{"formula": "clean (110) surface of tungsten", "case": "reaction [C3H4F3S]* + Hf(NMe2)4 → NMe2* + [C3H4F3S]Hf(NMe2)3 (Hf(NMe2)4 = tetrakis(dimethylamido)hafnium) at a full inhibitor layer of CF3C2H4SH (bound by CF3C2H4SH → C3H4SF3* + ½ H2; 6.1 per nm²), less one molecule per cell,, cell footprint 1.48 nm²", "xc": "optB88-vdW//r²SCAN+rVV10", "remark": "not checked against measurements; an inhibitor lifts off the surface, over an unknown barrier; from a constrained structure, not a true saddle; the reference layer relaxed to a lower form", "apparent activation energy relative to the separated reactants [eV]": 6.17, "activation energy from the adsorbed state [eV]": 6.99}
{"formula": "bare TiN(100)", "case": "reaction Y(MeCp)3 → Y(MeCp)2* + MeCp* (Y(MeCp)3 = tris(methylcyclopentadienyl)yttrium) at a full inhibitor layer of aniline (bound by aniline → C6H6N* + ½ H2; 4.5 per nm²), 1.78 nm² cell", "xc": "r²SCAN+rVV10", "remark": "not checked against measurements; a surface atom is drawn up, over an unknown barrier; from a constrained structure, not a true saddle; its electronic state is in doubt", "apparent activation energy relative to the separated reactants [eV]": 4.59, "activation energy from the adsorbed state [eV]": 5.15, "inhibitor-induced shift in transition-state energy (inhibited minus uninhibited surface, each at its best site) [eV]": 5.22}